Computed values

| Formula | System | Method | Remark | Heat of reaction ΔH at 298 K [kJ/mol] |
|---|---|---|---|---|
| gas-phase oxidative addition Ir(acac)(CO)2 + N2H4 → Ir(acac)(NH2)2(CO)2 | acac: acetylacetonate | PW6B95-D3(BJ)//ωB97X-D3(BJ) | the same calculation in ωB97M-V missed its lab check on transition metals' reaction enthalpies | -16.8 |
| Al(CH3)2Cl + HI → Al(CH3)ClI + CH4 (gas-phase protonolysis) | - | r2SCAN-D4//ωB97X-D3(BJ) | - | -146.5 |